DFT results

non-crystalline Si3N4 with 4.3 surface NH2 and 4.3 surface NH per square nanometer, reaction MoOF4 → MoOF3* + F* at a full inhibitor layer of acetic acid (bound by AcOH + NH2* → C2H3O2* + NH3; 4.3 per nm²), lateral cell area 1.16 nm², under 10 Pa of gas / transition-state theory on r²SCAN+rVV10 (remark: not checked against measurements; from a constrained structure, not a true saddle; its edge-sharing tetrahedra may be unusually reactive; one patch of a glass that a learned potential made; other bonds change too; the product can fall back, so it assumes a further step that takes 1 s; the slab has a lower form; the true top may be higher; with estimated vibrations) / log10 of the net rate per site in s⁻¹, ignoring competing reactions (250 °C) 0.0 / log10 of the net rate per site in s⁻¹, ignoring competing reactions (400 °C) -2.3 / log10 of the net rate per site in s⁻¹, ignoring competing reactions (550 °C) -4.2
polar orthorhombic (Pca21) Hf0.5Zr0.5O2 with Ti on 6.25% of the cation sites, (111) film at -1% biaxial strain, one quasi-random Hf15Zr15Ti2O64 cell, uniform polarization reversal with the polar and spacer layers swapping roles / DFT (PBEsol) (remark: not checked against measurements; another path to the same state is lower) / switching barrier 66.0 meV per formula unit
4H-SiC (P6_3mc, #186), N-H pair (N_{C}–H_{i}), 4H host, defect with charge 0 and Cs point-group symmetry / HSE06 at r²SCAN's lattice / mean distance from H to 2 Si neighbours (for the defect's H) 1.671 Å / mean distance from N to 2 Si neighbours (for the defect's N) 1.847 Å
F_O in amorphous In-Ga oxide (In:Ga = 1:2), averaged over 3 sites where the replaced O was coordinated by 1 In and 2 Ga / HSE06 hybrid DFT (remark: a learned potential made the glass; not checked against measurements) / reaction energy of filling the O vacancy (negative if favourable) (from ½F2, charge 0 when empty and +1 when filled, Fermi level at the conduction band minimum) -4.40 eV / reaction energy of filling the O vacancy (negative if favourable) (from ½F2, charge +2 when empty and +1 when filled, Fermi level at the conduction band minimum) -4.05 eV
dissociation of adsorbed Si3H8 into adsorbed SiH3SiHSiH3 and adsorbed H on the Ru/Si-terminated (110) surface of CsCl-type RuSi / harmonic transition-state theory on rev-vdW-DF2 (remark: this method missed its lab check on barriers; a bond is so stretched that an adsorbate may be little more than its pieces; the surface itself rearranges; it probably has a faster way to split) / log10 of the backward rate constant in s⁻¹ (300 °C, per site at unit coverages) 8.4
otherwise clean Si(001)-2×1, with its top layer of Ge, reaction SiCl2* → SiCl* + Cl* (decomposition of an adsorbed fragment; the group's Cl moves to a surface Ge atom that is bonded to its site) bridging neighbouring atoms of two dimers in one row (Ge and Ge), 2.36 nm² cell / transition-state theory on RPBE//r²SCAN+rVV10 (remark: r2SCAN+rVV10 missed its lab check on barriers; the reference surface relaxed to a lower form) / log10 of the rate constant of crossing the barrier in s⁻¹ (400 °C) 7.9 / log10 of the rate constant of crossing the barrier in s⁻¹ (600 °C) 9.0 / log10 of the rate constant of crossing the barrier in s⁻¹ (800 °C) 9.7 / log10 of the rate constant of crossing the barrier in s⁻¹ (1000 °C) 10.2
reaction CH2CCHCH* + O* → CHCHCCH* + OH* on the Rh(111) surface / harmonic transition-state theory on optB88-vdW//rev-vdW-DF2 (remark: the same calculation in rev-vdW-DF2 missed its lab check on barriers) / log10 of the forward rate constant in s⁻¹ (200 °C, per site at unit coverages) -1.6 / log10 of the forward rate constant in s⁻¹ (300 °C, per site at unit coverages) 1.0 / log10 of the forward rate constant in s⁻¹ (400 °C, per site at unit coverages) 2.8 / log10 of the backward rate constant in s⁻¹ (300 °C, per site at unit coverages) 2.9
hydrolytic Si–N scission mediated by aqueous H3PO4 in a Si(NH2)(OH)2-N(SiH3)2 cluster representing silicon nitride, plus 3 explicit H2O, etchant conc. 1 M, proceeding associatively / r²SCAN-D4/SMD//B3LYP-D4 (remark: this method missed its lab check) / Gibbs energy of the fourth transition state relative to the separated reactants (Si-N breaks, 25 °C) -9.0 kJ/mol / Gibbs energy of the product complex relative to the separated reactants (25 °C) -44.1 kJ/mol
wurtzite GaN (P63mc), Rh on Ga's site, charge +2, no free-carrier scattering, 1e20 defects/cm³, averaged over directions / r²SCAN + T-matrix and Boltzmann transport (remark: this method missed its lab check on dopants that give free carriers; the defect's scattering is probably a little low) / reduction of the lattice thermal conductivity at 300 K 46 % / added thermal resistivity at 300 K 3.6 m K/kW
fifth transition state in the aqueous cleavage of the Zr-O bond of ZrF3-OZr(OH)3 (a cluster model of ZrO2) by H2O2 (keeping its O-O bond), 3 further explicit waters, etchant at 1 mol/L, a path on which the metal first binds the new group; at this point: Zr-O breaks / B3LYP-D4/C-PCM / Zr-O distance (bond to the leaving group) 3.267 Å / magnitude of the imaginary frequency 105 cm-1
gas-phase reaction Al(hfac)(CH3)2 → Al(CH3)2 + hfac, hfac: hexafluoroacetylacetonate / r²SCAN-D4//PBE0-D3(BJ) (remark: not checked against measurements) / reaction enthalpy at 298 K 571.6 kJ/mol
a-In-Ga-Zn-O (In:Ga:Zn = 2:2:1) containing an H_i defect, charge state +1, OH group bound to Ga (1.91 Å) and Zn (2.08 Å) through O, H···O distance to the next O 2.05 Å / r2SCAN meta-GGA (remark: a learned potential made the glass; this method's wavenumbers just missed their lab check) / harmonic O-H stretch wavenumber 3598 cm-1 / O-H bond length 0.971 Å / Bader charge of H 0.59 e
gas-phase reaction SiH3(NSi2H6) → SiH2 + disilazane, NSi2H6: disilylamido / transition-state theory on ωB97M(2)//PBE0-D3(BJ) (remark: not checked against measurements) / log10 of the high-pressure rate constant in s⁻¹ (200 °C) -19.9 / log10 of the high-pressure rate constant in s⁻¹ (300 °C) -14.0 / log10 of the high-pressure rate constant in s⁻¹ (400 °C) -9.8
tetragonal (P42/nmc) ZrO2 co-doped with 12.5 at.% In and 12.5 at.% Nb (cation basis), cell and ions relaxed to zero stress, single Zr24In4Nb4O64 SQS cell / r²SCAN+rVV10 (remark: not checked against measurements) / mean optical permittivity 5.14
a-InGaZnO4 model prepared by cooling at 270 K/ps, Ga atom (bonded to 4 O; 3.09 Å from the defect) at interstitial H (charge -1; as H on metal; nearest metals Ga at 1.7 Å, In at 2.0 Å, In at 2.7 Å, Ga at 3.1 Å and Ga at 3.1 Å) / HSE06 on r²SCAN geometries (remark: such values missed their lab check; a learned potential made the glass; usually not the lowest form at this charge) / quadrupole coupling C_Q of ⁷¹Ga 15.5 MHz
rock-salt HfC (Fm-3m), r2SCAN structure / HSE06 hybrid DFT / product ρλ of resistivity and mean free path (constant mean free path) 29.1 ×10⁻¹⁶ Ω m²
magnesium–cadmium neutral-atom pair in isolation, lowest-lying state found, measured from the free-atom dissociation limit / scalar-relativistic PBE0 (remark: not checked against measurements) / interaction energy (3 Å apart) 0.008 eV
monoclinic HfO2 (P21/c), Si on Hf's site, in its lowest form at each charge / HSE06 hybrid DFT (remark: the supercell may bias an open shell's anisotropy; not checked against measurements) / change in formation energy at a hydrostatic volume change of -1.5% (charge +1, Fermi level at the valence band top) -86 meV / change in formation energy at a hydrostatic volume change of +1.5% (charge +1, Fermi level at the valence band top) 47 meV / change in formation energy at -2% biaxial strain in the (001) plane (charge +1, Fermi level at the valence band top) -601 meV / change in formation energy at +2% biaxial strain in the (001) plane (charge +1, Fermi level at the valence band top) 230 meV / change in formation energy at -1% strain under uniaxial stress along [100] (charge +1, Fermi level at the valence band top) -84 meV / change in formation energy at +1% strain under uniaxial stress along [100] (charge +1, Fermi level at the valence band top) 75 meV
transition state of the gas-phase oxidative addition Mo(CH2CHCH2)Cp(CO) + SiH2Cl2 → MoH(CH2CHCH2)(SiHCl2)Cp(CO), reaction step 2 of 2 on the singlet potential energy surface / ωB97X-D3(BJ) / Si-H distance (bond that the reaction breaks) 1.47 Å / Si-H Mayer bond order (bond that the reaction breaks) 0.85 / Mo-Si distance (bond that the reaction forms) 2.94 Å / Mo-Si Mayer bond order (bond that the reaction forms) 0.25 / Mo-H distance (bond that the reaction forms) 2.40 Å / Mo-H Mayer bond order (bond that the reaction forms) 0.09
Cu2O(100) with 5.6 bridging OH per nm² (a model of copper's native oxide), reaction [C5H7O2]* + Ru(tmm)(CO)3 → [C5H7O2]Ru(tmm)(CO)2* + CO (Ru(tmm)(CO)3 = tricarbonyl(trimethylenemethane)ruthenium) at a full inhibitor layer of acetylacetone (enol) (bound by Hacac + OH* → C5H7O2* + H2O; 2.8 per nm²), 1.43 nm² cell, gas at 10 Pa / transition-state theory on r²SCAN+rVV10 (remark: not checked against measurements; an unconfirmed saddle; the separated products may be too high; with estimated vibrations) / log10 of the net rate per site in s⁻¹, ignoring competing reactions (150 °C) -23.0 / log10 of the net rate per site in s⁻¹, ignoring competing reactions (250 °C) -18.9 / log10 of the net rate per site in s⁻¹, ignoring competing reactions (350 °C) -16.0
the reaction PF2* → PF* + F* on Ru(0001) / RPBE//rev-vdW-DF2 / activation barrier from the adsorbed reactant 0.73 eV
one Al adatom on a bare (010)-oriented NiSi surface (Pnma cell with its shortest axis along b) / rev-vdW-DF2 (remark: the same calculation in r2SCAN+rVV10 missed its lab check on metal adatoms; the thin slab distorts; the surface is metastable, as it has a lower form) / adsorption energy from the free atom (negative if bound) -4.076 eV
amorphous phase of In-Ga-Zn-O with 1:3:2 cation stoichiometry, O atom (neighbours Ga at 1.82 Å (which has 4 O), Ga at 1.92 Å (4 O), Zn at 1.99 Å (4 O)), defect-free quenched configuration #5 / HSE06 ΔSCF on r²SCAN geometries (remark: not checked against measurements; a learned potential made the glass) / core-level O 1s binding-energy shift (relative to its element's mean in the defect-free film) -0.39 eV
Al3Ti (I4/mmm), free-standing 0.61 nm diameter [001] nanowire, D022 structure, 16 atoms per repeat, as Al12Ti4 / RPBE on rescaled r²SCAN geometries (remark: this method missed its lab check on elements' work functions; partly reconstructed from the ideal cut) / work function 4.13 eV
isolated Pt adatom on the bare AlN(10-10) surface / transition-state theory on rev-vdW-DF2 with r²SCAN+rVV10's prefactor (remark: the same calculation in r2SCAN+rVV10 missed its lab check on barriers) / rate per path of hopping in the easiest direction (25 °C) 1.5 s⁻¹ / rate per path of hopping in the easiest direction (100 °C) 440 s⁻¹ / rate per path of hopping in the easiest direction (250 °C) 280000 s⁻¹ / rate per path of hopping in the easiest direction (400 °C) 9.8e+06 s⁻¹
Al2O3 on (0001)-oriented Al0.25Ga0.75N, O atom (bonded to 3 Al at 1.78 to 1.93 Å; 3.0 Å from the defect's centre; 5.3 Å into the amorphous Al2O3 from the interface at the Ga face (0001) of Al0.25Ga0.75N) at an O vacancy (charge +1; spin moment 1 μB; 4.8 Å into the amorphous Al2O3 from the interface at the Ga face (0001) of Al0.25Ga0.75N) in a stack / PBEsol ΔSCF on HSE06 geometries (remark: atoms' shifts narrowly missed their lab check; one small model of the interface; the glass has partly ordered; the mean of any spin-split line; atoms move off their sites) / core-level O 1s binding-energy shift (relative to the same atom without the defect) 0.20 eV
short-circuited CoSi2/o-ZrO2/CoSi2 heterostructure (polar Pca2_1 phase, Si-terminated electrodes, all layers (001)-oriented), 8 cation planes thick, fluorite-type CoSi2 strained to fit the film, abrupt single-domain model, polarization counted from cubic fluorite, at the interface that the polarization points away from / r²SCAN+rVV10 (remark: not checked against measurements) / distance from the film's outermost cations to the electrode's first plane 2.86 Å / buckling of the electrode's first plane 0.09 Å / Bader charge of the nearer half of the electrode 4.20 e/nm² / mean Bader charge of the film's outermost O -1.51 e / greatest height of the film's O beyond its outermost cations 1.23 Å
N dangling bond (backed by two Ga and one Al) with O in place of the N near the interface of SiO2 on the polar faces of Al0.25Ga0.75N, SiO2/Al0.25Ga0.75N interface 2, nitrogen-polar (000-1) orientation of the Al0.25Ga0.75N, 1.1 Å into the Al0.25Ga0.75N / r2SCAN meta-GGA (remark: one site in one model; shallow levels aren't counted) / stable charge across the gap of Al0.25Ga0.75N 0.00 e
amorphous In-Ga-Zn oxide (In:Ga:Zn = 5:1:6), In atom (with a share of the trapped electrons; neighbours O at 2.03, 2.04, 2.21 and 2.26 Å; nearest metal Zn at 3.10 Å; 2.18 Å from the defect) at an O vacancy (charge 0; the missing O was bonded to 4 In; nearest metals In at 1.5 Å, In at 2.1 Å, In at 2.2 Å, In at 2.6 Å and Zn at 3.7 Å) / HSE06 ΔSCF on r²SCAN geometries (remark: not checked against measurements; a learned potential made the glass) / core-level In 3d binding-energy shift (relative to its element's mean in the defect-free film) 0.17 eV
titanium at the coincidence-lattice interface of copper (111) with the tantalum-terminated (0001) face of WC-type TaN, one solute per 0.66 nm² of interface, lattice-matched at 4:3 surface cells with a 30° twist, mismatch strain of -0.6% and -0.6% taken up by TaN / RPBE (remark: the same calculation in r2SCAN missed its lab check; an idealized interface, with no sites tried inside the TaN; the conductor would break within itself first) / Rice-Wang change in the work of separation per solute atom (negative if embrittling) (solute on the Cu fracture surface) 0.31 eV
the second transition state in the aqueous cleavage of the Si-C bond of SiF3-CH3 (a cluster model of a low-k organosilicate) by HF, 2 further explicit waters, etchant at 1 mol/L, associative path; at this point: Si-O forms, Si-C breaks and 2 H transfers / ωB97M-V/SMD//B3LYP-D4 / Si-C Wiberg bond order (bond to the leaving group) 0.45 / intrinsic atomic orbital charge on the central Si 2.04 e / intrinsic atomic orbital charge on the leaving C -0.87 e
CF2 adsorbed on hydroxylated α-quartz SiO2(0001) with 9.7 geminal OH groups per nm², coverage 0.70 × 10¹⁴ cm⁻², molecular state / RPA+rSE@PBEsol//r²SCAN+rVV10 (remark: not checked against measurements; at best metastable, as a reacted form is lower in r2SCAN+rVV10) / adsorption energy (negative if bound) -0.23 eV